DFT results

With r2SCAN with half a core hole, we obtain for an O atom (neighbours Ga at 1.91 Å (which has 4 O), Zn at 1.94 Å (3 O), Zn at 2.02 Å (3 O), Zn at 2.21 Å (6 O); 3.03 Å from the defect) at an O vacancy (charge 0; the missing O was bonded to 1 In, 1 Ga and 2 Zn; nearest metals Ga at 1.5 Å, In at 1.9 Å, Zn at 2.2 Å, Zn at 2.5 Å and In at 3.5 Å) in amorphous InGaZnO4 quenched at 270 K/ps (1 eV broadening applied, energy calibrant: measured ZnO peak) (remark: not checked against measurements; a learned potential made the glass) a peak absorption cross section at the oxygen K edge (1st peak out of 2) of 0.81 Mb and an oxygen K-edge photoabsorption cross section at peak 2 of 2 of 1.42 Mb.

With r2SCAN ΔSCF on r2SCAN+rVV10 geometries, we obtain for an O atom (in C2H8NOSi; bonded to H and Si; accepting an H bond from O, donating an H bond to O) of the adsorbed product of the step O-SiH(NMe2)2* + H2O → O-SiH(NMe2)(OH)* + HNMe2 (earlier: SiH(NMe2)3 binds at O-H and loses NMe2 as HNMe2) on amorphous SiO2 with 4.1 OH groups/nm² (surface coverage 0.69 nm⁻²) (remark: not checked against measurements; one small patch, and a learned potential made the glass; the surface is metastable, as it has a lower form; the product may have lower forms) an O 1s CLS relative to O coordinated to 2 H in an isolated H2O molecule of -1.84 eV, an initial-state contribution to the O 1s core-level shift relative to O bonded to 2 H in gas-phase H2O of 0.42 eV and a final-state term of ΔBE(O 1s) vs. gas-phase H2O (reference O bonded to 2 H) of -2.26 eV.